Computed values

## CF2C(O)CC(CF3)O adsorbed on Cu(111)
rev-vdW-DF2 results
shortest bond from adsorbate O to surface Cu: 1.99 Å
shortest bond from adsorbate C to surface Cu: 1.99 Å
longest O-C bond length within the adsorbate: 1.29 Å
longest C-C bond length within the adsorbate: 1.54 Å
longest C-F bond length within the adsorbate: 1.35 Å